O segregated to the coincidence interface between Cu(111) and C-terminated 3C-SiC($\bar{1}$$\bar{1}$$\bar{1}$) (one solute atom per 0.72 nm², with SiC strained -1.4% and -1.4% to fit a 13:9 surface-cell match at 13.9° rotation) was studied in DFT-PBEsol (remark: the same calculation in r2SCAN missed its lab check; an idealized interface, with no sites tried inside the SiC; includes a transfer of charge that parted faces wouldn't have), where its Rice-Wang change in the work of separation per solute atom (negative if embrittling) (solute on the SiC fracture surface) equals -0.65 eV.
Ti substituting for Si at the (112)[1-10] symmetric tilt grain boundary in C11b MoSi2 (one solute atom per 0.82 nm²) was studied in RPBE (remark: not checked against measurements), where its Rice-Wang change in the work of separation per solute atom (negative if embrittling) (solute at its most stable site on either fracture surface) equals 0.21 eV.
Within DFT (r2SCAN), Cl in the symmetric tilt Σ3(112)/[1$\bar{1}$0] GB of fcc Cu (solute concentration at the boundary of 1 atom/0.63 nm²) (remark: only its sign was checked against measurements) is found to have a Rice-Wang change in the work of separation per solute atom (negative if embrittling) (solute left where the cleavage finds it) of -2.88 eV and a change in the work of separation per area (solute left where the cleavage finds it) of -0.74 J/m².
interstitial B at the metastable form of the coincidence interface of RuAl(110) with O-terminated α-quartz SiO2(0001) (one solute atom per 1.26 nm², with SiO$_2$ strained 1.1% and -1% to fit a 10:6 surface-cell match at 0° rotation) was studied in DFT (r2SCAN) (remark: this method missed its lab check; an idealized interface, with no sites tried inside the SiO2; the partner has distorted; the clean interface may be only metastable; may not be fully relaxed; the host has moments that may be an artifact; the interface was relaxed in a higher electronic state; the conductor would break within itself first; the fracture surfaces are metastable; the bare oxygen-rich face may have a lower form), where its Rice-Wang change in the work of separation per solute atom (negative if embrittling) (solute on the RuAl fracture surface) equals -0.19 eV and its change in the work of separation per area (solute on the RuAl fracture surface) equals -0.02 J/m².
Within RPBE, Co at the Σ13 (31$\bar{4}$0)[0001] symmetric tilt grain boundary in hcp Ru (solute concentration at the boundary of 1 atom/0.83 nm²) (remark: only its sign in r2SCAN was checked against measurements; the host has moments that may be an artifact) is found to have a Rice-Wang change in the work of separation per solute atom (negative if embrittling) (solute at its most stable site on either fracture surface) of -0.10 eV.
Within DFT (r2SCAN), interfacial Sn in the Cu(111)/Ta-TaN(0001) coincidence interface (Ta-terminated TaN, WC structure type) (one solute atom per 0.66 nm², with TaN strained -0.6% and -0.6% to fit a 4:3 surface-cell match at 30° rotation) (remark: this method missed its lab check; an idealized interface, with no sites tried inside the TaN; the host has moments that may be an artifact; the conductor would break within itself first) is found to have a Rice-Wang change in the work of separation per solute atom (negative if embrittling) (solute on the TaN fracture surface) of -1.50 eV and a change in the work of separation per area (solute on the TaN fracture surface) of -0.36 J/m².
Mo Σ5 (001) twist GB (bcc) with Al (solute concentration at the boundary of 1 atom/0.99 nm²) was studied in DFT-PBEsol (remark: only its sign in r2SCAN was checked against measurements), where its Rice-Wang change in the work of separation per solute atom (negative if embrittling) (solute left where the cleavage finds it) equals -0.87 eV.
Within rev-vdW-DF2, manganese at the coherent interface between copper (111) and bilayer hexagonal BN (one solute atom per 0.66 nm², with BN strained 0.7% and 0.7% to fit a 1:1 surface-cell match at 0° rotation) (remark: the same calculation in r2SCAN missed its lab check; an idealized interface, with no sites tried inside the BN; includes a transfer of charge that parted faces wouldn't have) is found to have a Rice-Wang change in the work of separation per solute atom (negative if embrittling) (solute on the BN fracture surface) of 3.22 eV.
Within RPBE, Ti at the coincidence interface of Rh(111) with Al-terminated α-Al2O3(0001) (one solute atom per 0.75 nm², matched at 3:1 surface cells, rotated by 30°, Al2O3 strained by -2.2% and -2.2%) (remark: the same calculation in r2SCAN missed its lab check; an idealized interface, with no sites tried inside the Al2O3; the cell's two interfaces act on each other across the thin layer) is found to have a Rice-Wang change in the work of separation per solute atom (negative if embrittling) (solute on the Rh fracture surface) of -0.03 eV.
Si in place of Al at the Σ = 5 (310) symmetric tilt grain boundary (tilt axis [001]) in θ-CuAl$_2$ (solute concentration at the boundary of 1 atom/0.91 nm²) was studied in DFT (r2SCAN) (remark: not checked against measurements), where its Rice-Wang change in the work of separation per solute atom (negative if embrittling) (solute at its most stable site on either fracture surface) equals -0.26 eV, its change in the work of separation per area (solute at its most stable site on either fracture surface) equals -0.05 J/m² and its free-surface segregation energy from a substitutional site in bulk CuAl2 (negative if bound) (solute at its most stable site on either fracture surface) equals -0.48 eV.
O in the symmetric tilt Σ3(112)/[1$\bar{1}$0] GB of fcc Rh (solute concentration at the boundary of 1 atom/0.71 nm²) was studied in DFT (r2SCAN) (remark: only its sign was checked against measurements), where its Rice-Wang change in the work of separation per solute atom (negative if embrittling) (solute left where the cleavage finds it) equals -2.05 eV and its change in the work of separation per area (solute left where the cleavage finds it) equals -0.46 J/m².
nitrogen impurity at the CSL Σ9 (221)[1$\bar{1}$0] symmetric tilt boundary in fcc iridium (solute concentration at the boundary of 1 atom/0.89 nm²) was studied in DFT-PBEsol (remark: only its sign in r2SCAN was checked against measurements), where its Rice-Wang change in the work of separation per solute atom (negative if embrittling) (solute at its most stable site on either fracture surface) equals -2.21 eV.
interstitial B at the coincidence interface of RuAl(110) with Si-terminated 3C-SiC(111) (one solute atom per 1.64 nm², with SiC strained 0.8% and -1.3% to fit a 13:20 surface-cell match at 16.1° rotation) was studied in DFT (r2SCAN) (remark: this method missed its lab check; an idealized interface, with no sites tried inside the SiC; the host has moments that may be an artifact; a lower, rearranged form isn't counted), where its Rice-Wang change in the work of separation per solute atom (negative if embrittling) (solute on the RuAl fracture surface) equals 0.28 eV and its change in the work of separation per area (solute on the RuAl fracture surface) equals 0.03 J/m².
Within DFT-PBEsol, O segregated to the coincidence interface between Ru(0001) and Si-terminated 3C-SiC(111) (one solute atom per 0.76 nm², with SiC strained 1.4% and 1.4% to fit a 4:3 surface-cell match at 30° rotation) (remark: the same calculation in r2SCAN missed its lab check; an idealized interface, with no sites tried inside the SiC; includes a transfer of charge that parted faces wouldn't have) is found to have a Rice-Wang change in the work of separation per solute atom (negative if embrittling) (solute on the SiC fracture surface) of -2.68 eV.
the (011) twin boundary of C54 TiSi$_2$ with an interstitial B atom (1.13 nm² of boundary area per solute atom, cell axes in order of increasing length a, b, c) was studied in DFT (r2SCAN) (remark: not checked against measurements; the fracture surfaces are metastable), where its Rice-Wang change in the work of separation per solute atom (negative if embrittling) (solute at its most stable site on either fracture surface) equals -0.88 eV, its change in the work of separation per area (solute at its most stable site on either fracture surface) equals -0.12 J/m² and its free-surface segregation energy from an interstitial site in bulk TiSi2 (negative if bound) (solute at its most stable site on either fracture surface) equals -0.97 eV.
an N atom in an interstitial site at the Σ5 (210) symmetric tilt grain boundary with tilt axis [001] in L12 Al$_3$Sc (solute concentration at the boundary of 1 atom/1.12 nm²) was studied in DFT (r2SCAN) (remark: not checked against measurements), where its Rice-Wang change in the work of separation per solute atom (negative if embrittling) (solute left where the cleavage finds it) equals -0.10 eV, its change in the work of separation per area (solute left where the cleavage finds it) equals -0.01 J/m² and its free-surface segregation energy from an interstitial site in bulk Al3Sc (negative if bound) (solute left where the cleavage finds it) equals -0.85 eV.
Within DFT-PBEsol, C at the coincidence interface of Rh(111) with N-terminated wurtzite AlN(000-1) (one solute atom per 0.75 nm², matched at 4:3 surface cells, rotated by 30°, AlN strained by -0.1% and -0.1%) (remark: the same calculation in r2SCAN missed its lab check; an idealized interface, with no sites tried inside the AlN; includes a transfer of charge that parted faces wouldn't have) is found to have a Rice-Wang change in the work of separation per solute atom (negative if embrittling) (solute on the AlN fracture surface) of -2.78 eV.
Within DFT (r2SCAN), interstitial F at the Σ5 (310)[001] symmetric tilt grain boundary in CsCl-type RuAl (one solute atom per 0.84 nm²) (remark: not checked against measurements) is found to have a Rice-Wang change in the work of separation per solute atom (negative if embrittling) (solute at its most stable site on either fracture surface) of -2.83 eV, a change in the work of separation per area (solute at its most stable site on either fracture surface) of -0.54 J/m² and a free-surface segregation energy from an interstitial site in bulk RuAl (negative if bound) (solute at its most stable site on either fracture surface) of -5.48 eV.
zirconium atom replacing nickel at the Σ3 [1$\bar{1}$0](111) symmetric tilt grain boundary in NiAl of CsCl type (solute concentration at the boundary of 1 atom/0.57 nm²) was studied in DFT (r2SCAN) (remark: not checked against measurements), where its Rice-Wang change in the work of separation per solute atom (negative if embrittling) (solute at its most stable site on either fracture surface) equals -1.38 eV, its change in the work of separation per area (solute at its most stable site on either fracture surface) equals -0.39 J/m² and its free-surface segregation energy from a substitutional site in bulk NiAl (negative if bound) (solute at its most stable site on either fracture surface) equals -2.33 eV.
Within DFT-PBEsol, Cl substituting for Al at the coincidence interface of NiAl(110) with bcc Ta(110) (one solute atom per 0.70 nm², with Ta strained 0.1% and 0.1% to fit a 2:3 surface-cell match at 0° rotation) (remark: the same calculation in r2SCAN missed its lab check; an idealized interface, with no sites tried inside the Ta; the conductor would break within itself first) is found to have a Rice-Wang change in the work of separation per solute atom (negative if embrittling) (solute on the Ta fracture surface) of -2.82 eV.
Within DFT-PBEsol, Ni segregated at the Σ5 (310)[001] symmetric tilt grain boundary in fcc Ag (solute concentration at the boundary of 1 atom/1.07 nm²) (remark: only its sign in r2SCAN was checked against measurements) is found to have a Rice-Wang change in the work of separation per solute atom (negative if embrittling) (solute at its most stable site on either fracture surface) of 0.25 eV.
interstitial F at the coincidence interface of Al3Sc(111) with Ru(0001) (one solute atom per 0.87 nm², matched at 3:13 surface cells, rotated by 16.1°, Ru strained by 2.7% and 2.7%) was studied in RPBE (remark: the same calculation in r2SCAN missed its lab check; an idealized interface, with no sites tried inside the Ru; the conductor would break within itself first), where its Rice-Wang change in the work of separation per solute atom (negative if embrittling) (solute on the Al3Sc fracture surface) equals -1.71 eV.
substitutional S on Sc sites at the Al$_3$Sc(111)/TiN(111) interface (Ti-terminated TiN) (one solute atom per 0.87 nm², with TiN strained -3.4% and -3.4% to fit a 1:4 surface-cell match at 0° rotation) was studied in DFT (r2SCAN) (remark: this method missed its lab check; an idealized interface, with no sites tried inside the TiN; the conductor would break within itself first), where its Rice-Wang change in the work of separation per solute atom (negative if embrittling) (solute on the Al3Sc fracture surface) equals 0.07 eV and its change in the work of separation per area (solute on the Al3Sc fracture surface) equals 0.01 J/m².
interstitial B at the coincidence interface of Si-terminated CoSi2(111) with β-Si3N4(0001) (one solute atom per 0.49 nm², with Si$_3$N$_4$ strained -1.2% and -1.2% to fit a 4:1 surface-cell match at 0° rotation) was studied in DFT (r2SCAN) (remark: this method missed its lab check; an idealized interface, with no sites tried inside the Si3N4; the fracture surfaces are metastable; includes a transfer of charge that parted faces wouldn't have), where its Rice-Wang change in the work of separation per solute atom (negative if embrittling) (solute on the Si3N4 fracture surface) equals -2.48 eV and its change in the work of separation per area (solute on the Si3N4 fracture surface) equals -0.81 J/m².